Computed values

With DFT (LDA), we obtain for a substitutional phosphorus impurity at the antimony site (P_{Sb}) in orthorhombic CuSbSnS4 (space group Imma) (on 1 of 4 sublattice sites) a N(E) within ~0.4 eV of EF of 0.231 states/eV per atom.